{"formula": "Cu1 F48 Sn7 Ti8", "sg": "P4/m, #83", "xc": "HSE06", "calculated energy band gap [eV]": 1.56}
{"formula": "Ge1 La1 Si4 Th2", "sg": "Amm2, #38", "case": "(0 1 0) surface plane", "xc": "RPBE", "remark": "on the LaGe side of (010), next to Ge, La and Th", "Ea(N2(g) dissociative adsorption, RPBE) [eV]": 0.88, "dissociation barrier of adsorbed N2 (RPBE) [eV]": 1.18, "RPBE transition-state energy for N2 dissociation [eV]": 0.88, "RPBE energy of N2 fragments coadsorbed on neighboring sites [eV]": -0.07}